Calculated properties

gaseous BeI (name: beryllium monoiodide) was studied in ωB97X-D3(BJ), where its charge on the Be atom from Hirshfeld population analysis (HPA) equals 0.16 e, its charge on the I atom from Hirshfeld population analysis (HPA) equals -0.16 e, its Hirshfeld spin density on Be equals 0.92 and its Hirshfeld spin density on I equals 0.09.
Within ωB97X-D3(BJ), gaseous BeBr2 (name: beryllium dibromide) is found to have a charge on the Be atom from Hirshfeld population analysis (HPA) of 0.32 e and a Hirshfeld charge on each Br atom of -0.16 e.
Within ωB97X-D3(BJ), gaseous BeMe2⁺ (doublet, cation of: dimethylberyllium) is found to have a charge on the Be atom from Hirshfeld population analysis (HPA) of 0.59 e, a minimum Hirshfeld partial charge on any one CH3 ligand of 0.02 e, a maximum Hirshfeld charge on a single methyl ligand of 0.39 e, a Hirshfeld spin density on Be of 0.16, a minimum Hirshfeld spin population on a single methyl ligand of 0.14 and a highest Hirshfeld spin population on one methyl ligand of 0.70.